Calculated properties

We ran HSE06 on a vacant O site with 2 N occupying 2 adjacent O sites, near the amorphous SiO2/amorphous InGaZnO4 interface (1.6 Å into the amorphous SiO2 from interface 1) (remark: one site in one model; a metastable level; a lower electronic state wasn't relaxed; includes a wider rearrangement of the stack; an unsure charge correction; this method missed its lab check) and found that its transition level above valence band of amorphous InGaZnO4 (+5/+4) is 0.24 eV.